DFT results

crystal & symmetry & system & method & remark & electron affinity [eV] \\
\hline
Sn₂Se₃ (tin sesquiselenide) & R-3c & (0001) slab, 6.5 Å slab & r²SCAN+D3(BJ) & - & 4.43 \\
PtS2 & Pbca & sheet, 3 layers & vdW-DF-cx & - & 4.08 \\
potassium vanadium bromide K₂VBr₆ & - & (111)-oriented film, ~12 Å thick, indexed on the ordered crystal's axes, outermost K replaced by Ag & HSE06 & doubtful & 5.67 \\
strontium calcium zinc arsenide SrCaZnAs₂ & Cmc2₁ & (010) slab, 8.2 Å slab & PBEsol & - & 2.13 \\
W₂Mo₃S₅Se₅ & Cm & two-dimensional crystal, thickness of 2 layers & r²SCAN+D3(BJ) & doubtful & 4.28 \\
cobalt vanadium oxide CoVO₄ & C2/m & (100) slab, 5.5 Å slab & r²SCAN & - & 6.66 \\
ZnWO₄ (zinc tungstate) & - & (001)-oriented film, ~8 Å thick ({101} of the parent tetragonal lattice) & r²SCAN & - & 4.95 \\
palladium tin selenide PdSnSe₄ & C2/m & two-dimensional crystal, thickness of 4 layers & HSE06+D3 & - & 4.94 \\